Calculated properties

CuScS2 (I-42d)
functional: vdW-DF
formation energy: -1.37 eV/atom

Y3AgCd2 (No. 164)
functional: r²SCAN
density: 6.551 g/cm³
mean distance to the nearest neighbour: 3.184 Å
lattice constant a: 5.229 Å
lattice constant c: 6.417 Å
mean distance from the Ag site to its 8 nearest neighbours: 3.189 Å

Nb4Ta3Mo2 (No. 164), under 2 GPa
functional: HSEsol+SOC
calculated band gap: 0.00 eV

C15H10O2 (P-1), at 3 GPa
functional: GW (G₀W₀@PBEsol)
calculated band gap: 3.02 eV

Ru3Cu2Co2 (No. 12)
functional: MACE-MPA-0 (machine-learned potential)
shear modulus (Hill average): 96.67 GPa
Young's modulus (Hill average): 252.1 GPa
Poisson's ratio (Hill average): 0.304
longitudinal speed of sound in a polycrystal: 5.772 km/s
transverse speed of sound in a polycrystal: 3.063 km/s
elastic Debye temperature: 437.7 K

Ag7Ga2 (P-3m1), -1% uniaxial strain along [0001]
functional: r²SCAN-L
volume: 17.5 Å³/atom

Mn4CoPdNi2 (No. 65), under 10 GPa
functional: PET-OMat-S (machine-learned potential)
volume: 10.8 Å³/atom

TaCo5 (No. 189), constrained to the TaCu5 lattice
functional: r²SCAN
density of states within about 0.2 eV of the Fermi level: 1.103 states/eV per atom
spin polarisation near the Fermi level: -49.01 %
largest spin moment on one atom: 1.702 μB

PbCdSn2Se4 (P2)
functional: r²SCAN
remark: doubtful: it includes the strain energy of another functional's geometry
formation energy: -0.51 eV/atom

TaPd6Al (No. 123), uniaxial strain ∥ [001]: +2%, transverse dimensions constant
functional: revTPSS
density of states within about 0.2 eV of the Fermi level: 0.133 states/eV per atom

Sc4Fe (No. 87), ε_[001] = -1.5%, uniaxial
functional: r²SCAN
density of states within about 0.2 eV of the Fermi level: 0.803 states/eV per atom
energy relative to the unstrained cell: 1.782 meV/atom
uniaxial stress, positive in tension: -2.020 GPa

PbHg2S3 (No. 9)
functional: DFT-LDA
formation energy: -0.30 eV/atom

CaMg5As4 (No. 164)
functional: DFT-LDA
mean electron effective mass: 0.36 m_e

SrCuMnGe2 (No. 119)
functional: MACE-MPA-0 (machine-learned potential)
volume: 19.6 Å³/atom

magnesium orthosilicate (Mg2SiO4) (No. 164)
functional: MACE-MPA-0 (machine-learned potential)
formation energy: -2.90 eV/atom
experiment: Mg2SiO4 (Pnma): formation enthalpy = -2174 kJ/mol (298 K)

NiAg (No. 51)
functional: MACE-MPA-0 (machine-learned potential)
remark: without LO-TO splitting
highest zone-center phonon frequency: 202 cm-1